Simulation summary

1. Zn4S3Te [Cm], -3% biaxial strain in the (001) plane, other dimensions held: Stillinger-Weber (force field) strain energy E_s 26.60 meV atom⁻¹, average of the two in-plane principal stresses (tension taken as positive) -6.883 GPa